First-principles data

rutile SnO2, point defect Gd_{Sn}
functional: r2SCAN with HSE06 band edges
remark: a further charge may be stable; this method missed its lab check
max. stable charge state q: 0.00 e
minimum stable charge state: -1 e